Calculations on the recoil ejection of O from the surface of amorphous HfO₂ bearing F, in a rearranged configuration (PKA: O with 2 O–Hf bonds to the surface, depth from topmost atom: 2.49 Å, E_PKA = 13.32 eV, direction: outward normal, cell: 1.19 nm², temperature: 0 K, one trajectory) with r²SCAN molecular dynamics (remark: a learned potential made the glass) yield a height gained by the oxygen atom after 4.33 fs of 0.54 Å, a height gained by the oxygen atom after 9.06 fs of 1.07 Å, a height gained by the oxygen atom after 13.57 fs of 1.51 Å, a height gained by the oxygen atom after 20.06 fs of 2.04 Å, a height gained by the oxygen atom after 27.84 fs of 2.57 Å and a height gained by the oxygen atom after 35.35 fs of 3.01 Å.
With rev-vdW-DF2, we obtain for the band of the C-O stretch of O bonded to C and Hf (mixed with the Si-O stretch of O bonded to Hf and Si; the lower in wavenumber of 2 such; one mode per cell) at the reacting site after the step O-HfCl3* + iPrOH → O-HfCl2(OiPr)* + HCl (earlier: HfCl4 binds at O-H and loses Cl as HCl) on SiO₂(101) (α-cristobalite, 4.9 single silanols/nm²) (1.6 nm² surface cell) (remark: not checked against measurements; the product may have lower forms) a per-cell infrared absorption intensity for light polarized normal to the surface of 270 km/mol.